First-principles data

Task: estimate the r²SCAN result for an O atom (bonded to 3 In; 3.13 Å from the defect) at an O vacancy holding one H (charge +1; as H on metal; the missing O was bonded to 1 In and 2 Ga; nearest metals In at 1.9 Å, Ga at 2.4 Å, Ga at 2.7 Å, Zn at 3.2 Å and Zn at 3.3 Å) in In-Ga-Zn oxide (amorphous, 2:1:1 metal atomic ratio) (remark: not checked against measurements; a learned potential made the glass; without the cell's charged background, about 0.2 eV higher per unit of positive charge; with the core hole its sign may differ).
Answer: initial-state O 1s binding-energy shift (relative to its element's mean in the defect-free film) -0.43 eV and initial-state O 1s binding-energy shift (relative to the same atom without the defect) -0.10 eV

Task: estimate the PBEsol + Boltzmann transport with a constant mean free path result for SnTa3 (space group Pm-3n) (r²SCAN geometry) (remark: not checked against measurements).
Answer: transverse orbital magnetoresistance Δρ/ρ (averaged over three axes, with field times mean free path at 100 T nm) 1.6 %, transverse orbital magnetoresistance Δρ/ρ (averaged over three axes, with field times mean free path at 1000 T nm) 49 %, longitudinal orbital magnetoresistance Δρ/ρ (averaged over three axes, with field times mean free path at 100 T nm) 0.63 % and longitudinal orbital magnetoresistance Δρ/ρ (averaged over three axes, with field times mean free path at 1000 T nm) 13 %